DFT results

DFT (r2SCAN) run on S on Si's site near the interface of pseudomorphic Si0.75Ge0.25 on Si(001), d = 2.1 Å into Si from interface 1, 4 bonded Si neighbours (remark: one site in one model; one charge is only metastable; the same calculation in HSE06 missed its lab check) finished: trap energy ET − EV for the +2/+1 transition, with respect to the Si0.75Ge0.25 valence band = -0.03 eV
DFT (r2SCAN) run on O vacancy with added H near the interface of SiO2 on Si0.75Ge0.25(001) strained to Si, 0.4 Å from interface 1 on the amorphous SiO2 side (remark: one site in one model; one charge is only metastable; its rebonding leaves an atom further out short of a bond; its depth differs with its charge; the same calculation in HSE06 missed its lab check) finished: trap energy ET − EV for the 0/-1 transition, with respect to the Si0.75Ge0.25 valence band = 0.69 eV